First-principles data

vanadium oxymonochloride (VOCl) in Pmmn, no. 59 by r²SCAN → enthalpy of formation -2.23 eV atom⁻¹ [observed: formation enthalpy = -607 kJ/mol (298.15 K)]
fluorite-type strontium dichloride by r2SCAN+rVV10 (remark: without LO-TO splitting) → maximum zone-center phonon frequency (no LO-TO splitting) 189 cm-1